DFT results

[vdW-DF-cx] In2SeS (P-3m1), sheet, 2 layers: electron affinity (EA) = 4.70 eV
[DFT (LDA)] MoLiC₂ (No. 166), (112̄0) surface plane, 7.7-Å-thick slab: density of states N(E) averaged over approximately E_F ± 0.2 eV = 0.300 states/eV per atom
[rigid-ion Morse (force field)] t-zirconia, (100) surface plane, 9.0-Å-thick slab (remark: doubtful): surface energy γ = 2.47 J/m²; vs lab value: ZrO2 (tetragonal, P42/nmc): mean surface energy 0.9 J/m² (nanostructure, surface enthalpy, nanocrystalline samples, area from XRD crystallite size, oxide melt solution calorimetry)
[DFT (PBEsol)] iron(III) tantalate (No. 14), (001) surface plane, 10.2-Å-thick slab (remark: not the ground state): surface energy γ = 1.16 J/m²
[hybrid DFT (HSE06)] lonsdaleite germanium, (101̄0) surface plane, 6.9 Å thick hydrogen-passivated film: theoretical direct band gap = 1.624 eV
[DFT (PBEsol)] yttrium cobaltite (No. 167), (112̄0) surface plane, 5.3-Å-thick slab: average nearest-neighbor distance = 1.932 Å, geometric slab thickness excluding atomic radii = 4.604 Å, smallest interatomic separation = 1.839 Å
[SevenNet-l3i5 (machine-learned potential)] CdHfO3 (C2/m), (001) surface, 14.1 Å film: surface energy γ = 0.85 J/m²
[DFT (LDA)] Ga5P3As2 (R3m), (11-20) surface, 5.9 Å film: electron affinity (EA) = 5.00 eV
[DFT (PBE)] InTl₅I₆, 2D slab: average nearest-neighbor distance = 3.312 Å, distance between the outermost atomic planes = 3.401 Å, unit cell dimension a = 7.072 Å, lattice constant b = 21.19 Å, average nearest-neighbor distance around In (CN = 5) = 3.474 Å, average nearest-neighbor distance around Tl (CN = 5) = 3.493 Å
[DFT (r2SCAN)] TaLa₂SbO₈ (No. 8): electron effective mass m* = 1.45 m_e
[DFT (PBE)] NiPtSi₂ (No. 26), (010) surface plane, 17.3-Å-thick slab: vacuum work function = 4.81 eV
[DFT (r2SCAN)] ordered Al₀.₅In₀.₅N (No. 8), P-for-N substitution (site 3 of 4), 1/16 substitution: ΔE_sub = 2.20 eV
[HSE06@PBE] Al₅GaN₆ (No. 8): theoretical largest E_g near the Fermi energy = 4.884 eV, theoretical HOMO-LUMO gap = 4.884 eV
[MACE-MPA-0 (machine-learned potential)] CuNi₂Te₄ (No. 227): Poisson's ratio ν_H in the Hill approximation = 0.349, longitudinal wave velocity of the polycrystalline aggregate = 3.608 km s⁻¹, polycrystalline shear wave velocity = 1.738 km s⁻¹, elastic Debye temperature θ_D = 204.9 K
[DFT (LDA)] Ni3Sn-type InTi₃, Ag-for-In substitution, 1/6 substitution: density of states N(E) averaged over approximately E_F ± 0.4 eV = 1.262 states/eV per atom
[DFT (PBEsol)] osmium trioxide (No. 221), H-for-O substitution, 1/24 substitution (remark: doubtful: it includes the strain energy of another functional's geometry): ΔE_sub = 2.42 eV